Simulation summary

Within PBE+D3(BJ), Zn3Sn2MgS3Se3 (P31m) (remark: doubtful: the cell and its end members may not have kept one structure) is found to have an E_mix (ref. MgZnSSe and SnZnSSe, both P3m1) of 53.84 meV atom⁻¹.